formula & space group & case & method & remark & work function Φ [eV] \\
\hline
Ni2Cu3(001) slab & C2/m, No. 12 & 7.9 Å thin film & GGA-PBEsol & - & 4.58 \\
germanium monosulfide & - & Sb-on-Ge substitution (SbGe) in a sheet, Sb doping level: 25% & rSCAN & doubtful & 4.13 \\
Ba3Zn2As4(010) slab & C2/m, No. 12 & 6.8 Å thin film & GGA-PBE & doubtful & 3.09 \\
WTiS2Se2 & Cm, No. 8 & sheet, 2-layer stack & PBE+D3(BJ) & - & 5.75 \\
TiSn2Se6 & - & sheet & GGA-PBEsol & - & 5.70 \\
AuCuBi(100) slab & P4/nmm, No. 129 & 6.3 Å thin film & GGA-PBEsol & - & 4.50 \\
CrMnAs2 & Pmc21 & (010) surface, 12.2 Å film & GGA-PBEsol & - & 3.86 \\
TiTaSi4(110) slab & F222, No. 22 & 4.1 Å thin film & GGA-PBEsol & - & 4.18 \\